{"compound": "chalcopyrite CdSiAs2", "space_group": "I-42d", "system": "Bi substituting for Cd, 1 in 8", "method": "DFT-HSE06", "theoretical energy gap between occupied and unoccupied states [eV]": 0.000}
{"compound": "Mg3V2O8", "space_group": "Cmce", "system": "Ir substituting for V, 1 in 4", "method": "mTASK", "theoretical energy gap between occupied and unoccupied states [eV]": 1.762}
{"compound": "In8Te2Se3S3", "system": "N_Se defect (site 3 of 3) in a sheet, substituted fraction x = 1/6", "method": "DFT-HSE06", "theoretical energy gap between occupied and unoccupied states [eV]": 1.100, "total magnetization of the cell [Bohr magnetons]": 1, "maximum site-projected spin moment [Bohr magnetons]": 0.672}
{"compound": "Cu2CdSnTe4", "space_group": "I-42m", "system": "Na_Cd defect, substituted fraction x = 1/4", "method": "DFT (LDA)", "theoretical energy gap between occupied and unoccupied states [eV]": 0.000}
{"compound": "SrTiSi2O7", "space_group": "Cmcm", "system": "Sb_Si defect, substituted fraction x = 1/8", "method": "DFT-PBEsol", "theoretical energy gap between occupied and unoccupied states [eV]": 0.505}
{"compound": "GaAl6N3P4", "space_group": "R3m", "method": "mBEEF", "theoretical energy gap between occupied and unoccupied states [eV]": 0.000}
{"compound": "monoclinic As2Te3", "system": "Rh_Te defect (site 2 of 3), substituted fraction x = 1/18", "method": "HSE06+D3(BJ)", "theoretical energy gap between occupied and unoccupied states [eV]": 0.000}
{"compound": "stannite Cu2CdSnSe4", "space_group": "I-42m", "system": "P_Se defect, substituted fraction x = 1/16", "method": "DFT-PBEsol", "theoretical energy gap between occupied and unoccupied states [eV]": 0.000}
{"compound": "TiS", "space_group": "I41md", "system": "Zr_Ti defect, substituted fraction x = 1/18", "method": "DFT-PBEsol", "theoretical energy gap between occupied and unoccupied states [eV]": 0.000}
{"compound": "W2SSeTe2", "space_group": "P3m1", "system": "Sb_Te defect (site 1 of 2), Sb doping level: 12.5%", "method": "HSE06+D3(BJ)", "theoretical energy gap between occupied and unoccupied states [eV]": 0.000}
{"compound": "Sb4Te3", "space_group": "R-3m", "system": "V substituting for Sb (6-fold site), 1 in 16", "method": "DFT-r2SCAN", "remark": "doubtful: the moment doesn't fit the electron count, so bands are partly filled on this k-mesh", "theoretical energy gap between occupied and unoccupied states [eV]": 0.000}
{"compound": "Hg5ZnS6", "space_group": "P3m1", "method": "r2SCAN+D3(BJ)", "theoretical energy gap between occupied and unoccupied states [eV]": 0.064}